Calculated properties

compound & space group & case & method & result \\
\hline
VWCN & I$\bar{4}$m2 & - & PET-OMat-S (machine-learned potential) & formation energy -0.32 eV per atom \\
NiSi3P4 & I-42m & at 6 GPa & PBE & relative volume change -4.995 % \\